Simulation summary

formula & space group & case & functional & result \\
\hline
C1 Fe1 Hf1 Ru2 & P2/m & Zr_Hf, on 1 of 6 sublattice sites & MVS & mean density of states in a window of roughly ±0.4 eV centred on EF 0.511 states/eV per atom \\
Ge5 N8 Zr1 & I-4 & - & r2SCAN & calculated band gap 1.80 eV \\
Ge3 Pt2 W1 & Pmc21 & (010) surface plane, film thickness 9.3 Å & HSE06 & calculated band gap 0.00 eV \\
NbTi3O8 & Cm & neutral Ti vacancy (site 1 of 3), 36-atom cell, from the pure elements & MACE-MPA-0 (machine-learned potential) & E_form 5.36 eV \\